Computed values

We ran r2SCANh on Mn2PdF6 [Cm] and found that its magnetic moment is 0.0 μB per atom.
We ran GGA-PBEsol on Sc3BiN [Pm-3m] and found that its magnetic moment is 0.0 μB per atom.
We ran r2SCAN+rVV10 on ZnHf4Se8 [F-43m] and found that its magnetic moment is 0.0 μB per atom.
When Si2Te3 [P6122] is calculated with HSE, the magnetic moment is 0.0 μB per atom.
When Ir3Ge2Te [Pnma] is calculated with r2SCAN+rVV10, the magnetic moment is 0.0 μB per atom.
We ran r²SCAN on Zr4TiN5 [I4/m] and found that its magnetic moment is 0.0 μB per atom.
When fluorite-type SnO2 [Fm-3m] is calculated with r²SCAN, the magnetic moment is 0.0 μB per atom.
We ran r²SCAN on Cu2Be9SnTe12 [P-42m] and found that its magnetic moment is 0.0 μB per atom.